First-principles data

wurtzite-phase Al₀.₆₇Sc₀.₃₃N(0001) layer between two aluminum (111) contacts held at the same potential, 8 cation planes thick, ordered alloy with zigzag chains of the rarer cation, fcc Al strained to fit the film, abrupt single-domain model, with 1/3 N removed and 1/3 O added for each outermost cation at its top interface, polarized toward the top interface | r²SCAN+rVV10 (remark: not checked against measurements; an electrode reconstructed; an electrode reconstructed in the reference capacitor; includes any change in the interface's reconstruction) | energy change from the stoichiometric interface (relative to N2 and O2 at 0 K, uncorrected) -2.53 eV per N replaced